First-principles data

| Compound | System | Functional | Remark | Transition level above valence band of bixbyite In2O3 (+1/0) [eV] |
|---|---|---|---|---|
| hydrogen interstitial (H_i) in the vicinity of the bixbyite In2O3(001)–amorphous Al2O3 interface | z = 0.6 Å into a-Al2O3 (z = 0 at interface 2), nearest bonded atoms 1 O at q = +1 and 2 Al at q = -1 | DFT-r2SCAN | one site in one model; one charge is only metastable; the same calculation in HSE06 missed its lab check | 4.92 |